Simulation summary

Calculations on Cs2WOBr2Cl3 [Fmm2] with SCAN+rVV10 (remark: doubtful: it includes the strain energy of another functional's geometry) yield a mixing enthalpy with respect to I4mm Cs2WOBr5 and I4mm Cs2WOCl5 of 0.415 meV per atom.